DFT results

orthorhombic PrSn2 [Cmmm], (151) surface; r²SCAN+rVV10; work function 3.57 eV
orthorhombic ScNi4Si [Cmmm], (201) surface, spin-restricted; DFT-r2SCAN; work function 4.55 eV
BaYTl2 [P4/mmm], (001) surface; DFT-r2SCAN; work function 1.87 eV
SmPt2Si2 [P4/nmm], (201) surface; DFT-r2SCAN; work function 3.66 eV
orthorhombic PrNiHg [Cmcm], (010) surface, spin-restricted; DFT-r2SCAN; work function 4.14 eV
orthorhombic TiCuSi [Pnma], (013) surface; DFT-r2SCAN; work function 4.32 eV
InSbSe2 [R-3m], (10-14) surface; r²SCAN+rVV10; work function 4.01 eV
orthorhombic TiRuO4 [Cmmm], (010) surface; DFT-r2SCAN; work function 5.73 eV